Simulation summary

Within r2SCAN, W interstitial in a-Si4O5N2 (q = +1, midgap Fermi level, mean over the most stable site in each supercell) (remark: not checked against measurements; a learned potential made the glass) is found to have an incorporation energy with respect to bulk W of 4.62 eV and a dissolution energy with respect to a free W atom of -3.31 eV.
substitutional Ni on the Sc sublattice at the Σ3 (112)[1-10] symmetric tilt boundary in L12 Al3Sc (solute concentration per unit boundary area: 0.61 nm⁻²) was studied in PBEsol (remark: not checked against measurements), where its segregation energy from the same sort of site in bulk Al3Sc (negative if bound) at the most stable site equals -1.06 eV.
Within r2SCAN+rVV10, the reaction AlI* + 2 F* → Al vacancy + AlF2I(g) at a top Al atom (originally bonded to 5 F) on α-AlF3 (11-20) surface (1.39 nm² slab cell) (remark: not checked against measurements) is found to have an energy to desorb the etch product of 4.24 eV.
Within PBEsol on HSE06 geometries, the La–C complex (La_Hf–C_O) in hafnia in Pca2_1, No. 29 (charge 0, spin 1/2, on the O site with 4 Hf at a mean 2.18 Å, about C1 symmetry, nucleus: La with 7 O at 2.28 to 2.77 Å and 1 C at 2.58 Å, part of the defect, 2.58 Å from the atom with the most spin) (remark: the electron may be partly the host's own) is found to have an integrated spin magnetization in the atom's Voronoi volume of 0.021 electrons.
Within r2SCAN ΔSCF on r2SCAN+rVV10 geometries, a surface Si atom (bonded to 2 Si and Ge, and to F of the adsorbate; 2.9 Å below the adsorbate-free surface's top heavy atom) beside reacted ClF3 (split into Cl (on Si) and 3 × F (on Si)) on dimer-reconstructed Si0.5Ge0.5(100) bearing OH on Si and H on Ge in all dimers, in an alternating left-right pattern along the row (coverage = 0.82/nm2) (remark: one random arrangement of the alloy; other products may be lower) is found to have a Si 2p3/2 core ionization energy (relative to the vacuum level of the surface with no adsorbate, calibrated using one experimental peak) of 104.68 eV, a Si 2p3/2 core-level shift with respect to the substrate line of 1.05 eV, an initial-state Si 2p3/2 chemical shift referenced to the substrate signal of 0.63 eV and a relaxation contribution to the Si 2p3/2 chemical shift with respect to the substrate peak of 0.42 eV.
Within RPBE on r2SCAN geometries, the recoil ejection of GeF3 from the surface of (100) germanium substrate, originally bare with buckled dimers in a p(2×2) pattern, that has taken up 15.6 × 10¹⁴ F atoms cm⁻² (recoil group: whole GeF3, direction: outward normal, surface attachment: 1 Ge-Ge bond, depth of group's Ge below highest atom: 1.12 Å, cell: 1.28 nm², temperature: 0 K) (remark: the same calculation in r2SCAN missed its lab check on differences between elements' cohesive energies) is found to have a single-point removal energy of neutral GeF3 with no geometry optimization of 1.73 eV.
Within PBEsol on rescaled r2SCAN geometries, oxygen trapped by the vanadium vacancy in vanadium aluminum carbide in P6_3/mmc, No. 194 (O neighboring 3 Al and 1 V, vacancy creation included, reference states: O2(g) for added O, elemental vanadium for removed V) (remark: not checked against measurements) is found to have an E_sol (no ZPE) of 0.42 eV and an energy of dissolution (r2SCAN ZPVE included) of 0.46 eV.
A C atom (bonded to 2 H and 2 C; one of 2 alike) of intact adsorbed BuNH2 on OH-terminated m-ZrO2(-111) (4.5 bridging OH nm⁻²) (coverage = 0.75/nm2) was studied in r2SCAN ΔSCF on r2SCAN+rVV10 geometries (remark: not checked against measurements; a bond of the surface opens), where its core-level C 1s binding-energy shift (relative to C bonded to 2 H and 2 C in gaseous BuNH2, a mean over 2 such atoms) equals -0.79 eV, its initial-state part of the C 1s shift (relative to C bonded to 2 H and 2 C in gaseous BuNH2, a mean over 2 such atoms) equals 0.23 eV and its final-state (screening) part of the C 1s shift (relative to C bonded to 2 H and 2 C in gaseous BuNH2, a mean over 2 such atoms) equals -1.02 eV.
a bilayer of H-WSTe (S-W-Te from the bottom) on H-WSTe (Te-W-S from the bottom) in AbA BaB stacking (site order: bottom to top, uppercase = anion) was studied in LDA (remark: not checked against measurements), where its interlayer distance between facing atomic planes equals 2.932 Å, its interlayer shear mode frequency in the rigid-layer approximation equals 14.0 cm⁻¹ and its rigid-layer breathing mode frequency equals 28.3 cm⁻¹.
Within rev-vdW-DF2, an ordered monolayer of the phosphonic acid C7H9O3P (R-PO(OH)2 → RPO3H* + ½ H2, R = benzyl) on pristine (110) facet of Ta (packing density 5.21 molecules/nm², 2 per supercell) is found to have an avg. no. of bonds to substrate of 3 per molecule and a bond length ⟨r(O_mol–Ta_surf)⟩ of 2.27 Å.
gaseous Sr(O2CH) (name: (formato)strontium) was studied in binary-encounter-Bethe (BEB) theory on G0W0 levels//ωB97X-D3(BJ) (remark: not checked against measurements), where its rate coefficient for ionization by electron impact (Maxwell–Boltzmann distribution, k_BT_e = 2 eV) equals 3.6e-15 m³/s, its rate coefficient for ionization by electron impact (Maxwell–Boltzmann distribution, k_BT_e = 3 eV) equals 1.2e-14 m³/s, its rate coefficient for ionization by electron impact (Maxwell–Boltzmann distribution, k_BT_e = 5 eV) equals 3.7e-14 m³/s and its rate coefficient for ionization by electron impact (Maxwell–Boltzmann distribution, k_BT_e = 10 eV) equals 1.1e-13 m³/s.
The band of the bend of OH bonded to Hf and Si (one mode per cell) at the reacting site before the step O-Hf(NEtMe)(OH)2* + H2O → O-Hf(OH)3* + HNEtMe (earlier: Hf(NEtMe)4 binds at O-H and loses NEtMe as HNEtMe, then H2O replaces the grafted group's NEtMe with OH, releasing HNEtMe (twice)) on α-cristobalite SiO2(101) with a single-silanol density of 4.9 nm⁻² (1.6 nm² per periodic cell) was studied in r2SCAN+rVV10 (remark: not checked against measurements), where its infrared intensity I_⊥ (per cell, field perpendicular to the surface plane) equals 31 km/mol.
An interstitial Pd atom (Pd_i) in TiAlN2 in I4_1/amd, No. 141 (ordered phase of the alloy) was studied in r2SCAN (remark: not checked against measurements), where its heat of solution of Pd from bulk palladium equals 9.15 eV.
the aqueous equilibrium [Ca(C3H3O4)(H2O)6]⁺ + H2O ⇌ [Ca(C3H2O4)(H2O)7] + H⁺ (ligand, in any protonation state: malonate) was studied in PBE0-D3(BJ)/SMD//B3LYP-D4 with no outer waters and a literature proton hydration energy (remark: the same calculation in ωB97M-V/SMD missed its lab check; the method's mean absolute error on like measurements is 4.1 log units), where its pKa value at 25 °C equals 8.9.
An interstitial C atom (C_i) in titanium nitride in Fm-3m, No. 225 (most stable site, C taken from diamond) was studied in PBEsol on rescaled r2SCAN geometries (remark: not checked against measurements), where its E_sol (no ZPE) equals 5.74 eV.
Within rev-vdW-DF2, one gallium atom adsorbed on a 1T-phase HfS2 monolayer (remark: the same calculation in r2SCAN+rVV10 missed its lab check on metal adatoms) is found to have a ΔE_ads from the free atom (negative = exothermic) of -2.362 eV.
Within r2SCAN+rVV10, a Zn atom (bonded to 2 C, and to Ru of the surface) of intact adsorbed ZnMe2 on Ru(0001), with a quarter layer of O in hcp hollows (2×2) (coverage 0.99 per nm²) (remark: at best metastable, as a reacted form is lower) is found to have a r(Zn-C) of 1.95 Å, a Zn–Ru bond length to the surface of 2.83 Å and a height relative to the topmost heavy atom of the surface before adsorption of 1.6 Å.
The vacancy–Y complex (V_O–Y_Hf) in zircon-type hafnium silicate (ground-state configuration in each charge state) was studied in HSE06 (remark: not checked against measurements), where its lowest eigenvalue of the elastic dipole tensor in charge state -1, with the Fermi level at the VBM (positive for lattice expansion) equals 3.1 eV, its P_2 (principal elastic dipole components ordered P_1 ≤ P_2 ≤ P_3, positive = expansive), q = -1, E_F = E_VBM equals 8.2 eV and its largest eigenvalue of the defect force-dipole tensor at charge -1, with the Fermi level at the valence band edge (positive when the defect expands the lattice) equals 8.9 eV.
the reaction SiH3SiH* → SiH3* + SiH* on Mo/Si-terminated tetragonal MoSi2(110) was studied in RPBE//rev-vdW-DF2 (remark: not checked against measurements), where its reaction energy with each species adsorbed separately equals 0.10 eV.
B2H6 on the bare GaN(10-10) surface (adsorbed without dissociation, 1.01/nm²) was studied in r2SCAN+rVV10 (remark: at best metastable, as a reacted form is lower in r2SCAN+rVV10), where its length of the shortest adsorbate-to-surface H-Ga bond equals 2.09 Å and its largest B-H bond length change upon adsorption equals 0.022 Å.
the reaction MoH2Cp2* → MoH2(cyclo[CCHCHCHCH])(Cp)* + H* on Mo(321) precovered with 10.8 NH per nm² (1.67 nm² cell) was studied in rev-vdW-DF2, where its transition-state C–H bond length for the bond being broken equals 1.49 Å, its modulus of the imaginary harmonic frequency of the transition structure on a rigid slab equals 807 cm⁻¹, its total net Bader charge of the adsorbed species in the TS geometry equals -1.78 e and its ZPE correction to E_a,fwd equals -0.35 eV.
An ordered monolayer of the amine C4H11N (R-NH2 → RNH2*, R = butyl) on clean rutile SnO2 (110) surface (packing density 4.66 molecules/nm², 2 per supercell) was studied in rev-vdW-DF2 (remark: this kind of calculation missed its lab check; sensitive to the slab's thickness; such tilts were far too large; not every molecule is bonded to the surface), where its mean chain tilt from the substrate normal equals 31.5 deg.
aqueous OH⁻ cleavage of the Si-As bond of the SiF3-AsH2 cluster, a model of arsenic-doped silicon (with 3 extra explicit water molecules and 1 M etchant, via an associative route) was studied in LC-ωPBE-D3(BJ)/SMD//B3LYP-D4 (remark: this method missed its lab check), where its ΔG‡(25 °C, largest rise from reactants or any earlier minimum) equals 54.8 kJ mol⁻¹ and its log₁₀(k_TST/s⁻¹) per bond (25 °C, [etchant] = 1 M) equals 3.2.
Diffusion of interstitial Pt in sinoite (disilicon dinitride oxide) (path: the lowest for long-range travel along one line, charge 0) was studied in r2SCAN (remark: a rival form or path lies close; not checked against measurements), where its energy barrier to migration with the cell volume changed hydrostatically by -1.5% equals 0.801 eV, its energy barrier to migration with the cell volume changed hydrostatically by +1.5% equals 0.749 eV, its hopping barrier for (001) biaxial strain of -2% equals 0.868 eV, its hopping barrier for (001) biaxial strain of +2% equals 0.726 eV, its migration barrier E_m, uniaxially stressed along [100] to -1% strain equals 0.760 eV and its migration barrier E_m, uniaxially stressed along [100] to +1% strain equals 0.788 eV.
Within B3LYP-D4/C-PCM, the second transition state in the aqueous cleavage of the Si-O bond of Si(CH=CH2)(CH3)2-OSiH3 (a cluster model of a silylated oxide or low-k film) by HF (3 further explicit waters, etchant at 1 mol/L, associative path; at this point: Si-O breaks and 2 H transfers) is found to have a d(Si–O) for the bond to the leaving group of 1.862 Å and an imag. freq. (abs. value) of 487 cm⁻¹.
The H–C complex (H_i–C_B) in h-boron nitride (at the measured lattice, charge +1, spin 1/2, about C3v symmetry, nucleus: N with 3 B at 1.47 Å, 1.79 Å from the atom with the most spin) was studied in PBEsol on HSE06 geometries (remark: this charge is never the stable one), where its isotropic part of the nitrogen-14 hyperfine tensor equals 9.91 MHz, its nitrogen-14 anisotropic hyperfine parameter (A∥ − a)/2 equals 5.14 MHz, its ¹⁴N quadrupole coupling constant e²qQ/h equals 0.95 MHz and its integrated spin magnetization in the atom's Voronoi volume equals 0.095 electrons.
Within r2SCAN, the vacancy–Zn complex (V_As–Zn_Ga) in CuAu-I ordered In0.5Ga0.5As (In and Ga in alternate (001) planes (the real alloy is mostly random), charge 0, atom: As with 1 Zn at 2.39 Å, 1 Ga at 2.45 Å and 2 In at 2.61 Å, 2.4 Å from the defect) (remark: the vacancy's electrons may be shared out unevenly) is found to have an As Bader charge q (ground state) of -0.72 e and a Bader charge difference Δq of As (defective minus pristine crystal) of -0.03 e.
Within RPBE//r2SCAN+rVV10, the reaction N-AlEt2* + N2H4 → N-AlEt(NHNH2)* + C2H6 (co-reactant's ligand exchange; following N-H* + AlEt3 → N-AlEt2* + C2H6; the grafted Al is bonded to one N and two NH2 of the surface) on NH2/NH-terminated β-Si3N4(0001) (6.0 and 6.0 nm⁻², respectively) (A_cell = 1.50 nm²) (remark: r2SCAN+rVV10 missed its lab check on barriers; a higher saddle may lie on the way) is found to have an activation energy from the adsorbed state of 1.45 eV, an E(TS) − E(separated reactants) of 1.40 eV and a ΔE‡_rev (adsorbed products → TS) of 2.23 eV.
The vacancy–N complex (V_O–N_O) in magnesium oxide (charge 0, spin 1/2, about C2v symmetry, nucleus: N with 6 Mg at 2.04 to 2.09 Å, part of the defect, 4.74 Å from the atom with the most spin) was studied in DD-PBE0 on HSE06 geometries, where its isotropic part of the nitrogen-14 hyperfine tensor equals 8.48 MHz, its nitrogen-14 anisotropic hyperfine parameter (A∥ − a)/2 equals 2.75 MHz, its ¹⁴N quadrupole coupling constant e²qQ/h equals 0.84 MHz and its integrated spin magnetization in the atom's Voronoi volume equals 0.052 electrons.
Within HSE06 on r2SCAN geometries, an H atom (neighbours Zn at 1.64 Å (which has 3 O), In at 2.10 Å (4 O), In at 2.28 Å (5 O); nearest O at 2.71 and 2.74 Å) at an O vacancy holding two H (charge 0; as two H on metals; the missing O was bonded to 3 In and 1 Zn; nearest metals In at 2.0 Å, Zn at 2.1 Å, In at 2.2 Å, In at 2.3 Å and Zn at 3.6 Å) in amorphous multicomponent oxide with In, Ga and Zn cations in a mole ratio of 2:1:2 (remark: such values missed their lab check, which had only other elements; a learned potential made the glass) is found to have a ²H quadrupole coupling constant C_Q of 0.060 MHz and an EFG asymmetry parameter η of 0.33.
An O atom (bonded to 2 Ga and 1 Zn; to 2 Ga and 2 Zn without the defect; 2.77 Å from the defect) at interstitial H (charge -1; as H on metal; nearest metals Ga at 1.6 Å, Zn at 2.2 Å, Zn at 2.6 Å, Ga at 3.1 Å and Ga at 3.2 Å) in amorphous multicomponent oxide with In, Ga and Zn cations in a mole ratio of 1:2:1 was studied in r2SCAN (remark: not checked against measurements; a learned potential made the glass; usually not the lowest form at this charge; includes a lasting rearrangement of the glass; without the cell's charged background, about 0.2 eV higher per unit of positive charge; with the core hole its sign may differ), where its initial-state ΔBE(O 1s) vs. the O mean in the defect-free film equals -0.41 eV and its initial-state chemical shift of the O 1s XPS binding energy from the same atom's defect-free value equals -0.56 eV.
a VN(001)/P4mm-PbTiO3(001)/VN(001) capacitor under short-circuit boundary conditions (16 cation planes thick, ending in TiO2 below and PbO above, rock-salt VN strained to fit the film, abrupt single-domain model, polarized away from the top interface, planes counted from the interface that the polarization points away from) was studied in r2SCAN+rVV10 (remark: not checked against measurements; the electrode is strained by up to 5.3%), where its mean net Bader charge on the cations of cation layer 1 equals 1.34 e, its mean net Bader charge on the cations of cation layer 2 equals 2.23 e, its mean net Bader charge on the cations of cation layer 3 equals 1.42 e, its mean net Bader charge on the cations of cation layer 4 equals 2.26 e, its mean net Bader charge on the cations of cation layer 5 equals 1.42 e and its mean net Bader charge on the cations of cation layer 6 equals 2.27 e.